Calculated properties

As-site-doped GaAs (F-43m) with 8.1×10²⁰ Ge atoms per cm³ (3.7% of that sublattice), periodic array of neutral dopants, at the undoped r2SCAN lattice, site symmetry -43m
functional: r²SCAN
remark: not checked against measurements
average bond length around Ge: 2.413 Å
shift of Ge away from its nominal lattice site: 0.00 Å
mean nearest-neighbour distance at the substitution site in the pristine host: 2.454 Å